With HSEsol, we obtain for V₂MoSe₆ (space group P1, #1) (ordered P1 structure) a computed bandgap energy of 0.00 eV.